DFT results

At the DFT-HSE06 level, Mg4BC (space group P-3m1) (P-3m1 order with 0% unlike pairs) (remark: doubtful: it includes the strain energy of another functional's geometry) shows a ΔH_f of 0.3 eV/atom.
At the SevenNet-l3i5 (machine-learned potential) level, W2CoNi2Si4 (space group P3m1, no. 156) (remark: doubtful: it relaxed to a cell whose proportions differ from the given one's by over 8%) shows a ΔH_f of -0.1 eV/atom.
At the DFT-HSE06 level, Ni3Fe (space group P63/mmc) shows a ΔH_f of -0.2 eV/atom.
According to DFT-HSE06, PbHg3S2Se2 (space group Fmm2) has a ΔH_f of -0.3 eV/atom.
At the optPBE-vdW level, ordered Cd0.625Zn0.375Se0.75Te0.25 (space group R3m, no. 160) (remark: doubtful: it includes the strain energy of another functional's geometry) shows a ΔH_f of -0.5 eV/atom.
At the DFT-r2SCAN level, ordered Mo0.5W0.5CuRh (space group Imm2, no. 44) shows a ΔH_f of 0.2 eV/atom.
According to MACE-MPA-0 (machine-learned potential), CoNi3Cu4 (space group P4mm, no. 99) has a ΔH_f of 0.0 eV/atom.
According to TPSS, Hf3ZrO8 (space group P-4m2) (remark: doubtful: it includes the strain energy of another functional's geometry) has a ΔH_f of -3.6 eV/atom.
At the DFT-HSE06 level, SrAg3Al2 (space group P6/mmm) shows a ΔH_f of -0.2 eV/atom.
At the mBEEF level, C12H8N2Se4 (space group P-1) (remark: doubtful: it includes the strain energy of another functional's geometry) shows a ΔH_f of 0.1 eV/atom.
According to PET-OMat-S (machine-learned potential), VIrGe (space group P-42m, no. 111) has a ΔH_f of -0.3 eV/atom.
According to PET-MAD-S 1.6 (machine-learned potential), Zr4RhCu (space group Cmmm, no. 65) has a ΔH_f of -0.4 eV/atom.